DFT results

When gaseous TaCl3 (name: tantalum trichloride) is calculated with B2GP-PLYP-D3(BJ)//ωB97X-D3(BJ) (remark: not checked against measurements; a ground state's spin is unsure), the vertical ionisation energy (VIE) is 7.61 eV, the adiabatic ionization potential is 7.50 eV, the adiabatic electron affinity EA_ad is 1.24 eV and the anion vertical detachment energy is 1.70 eV.
When an antiparallel bilayer of GaS on H-MoTe2 in AbA CbbC stacking (stacking listed bottom to top, anions in uppercase, layers strained to a common in-plane lattice constant) is calculated with rev-vdW-DF2 (remark: not checked against measurements), the out-of-plane potential difference (top minus bottom, in vacuum) is 6.4 mV, the in-plane rigid-layer mode frequency is 13.4 cm⁻¹ and the rigid-layer compressional mode frequency is 25.5 cm⁻¹.
We ran rev-vdW-DF2//r²SCAN+rVV10 on the reaction O-SiH2(NEt2)* + H → O-SiH(NEt2)* + H2 (hydrogen abstraction by a radical; following O-H* + SiH2(NEt2)2 → O-SiH2(NEt2)* + HNEt2; the grafted Si is bonded to one O of the surface) on low-cristobalite SiO2(101) with 4.9 single silanol groups per square nanometre (1.63 nm² surface cell) (remark: not checked against measurements; no saddle was found) and found that its maximum uphill energy along the full pathway through desorption, from any state to any later one is 0.05 eV.
We ran RPBE//rev-vdW-DF2 on the reaction Ru(C2H5)Cp(CO)2* + O* → Ru(CH3CH)Cp(CO)2* + OH* on Ru(10-11) (remark: this method puts whole depositions too far uphill) and found that its ΔE_rxn (species adsorbed separately) is -0.54 eV.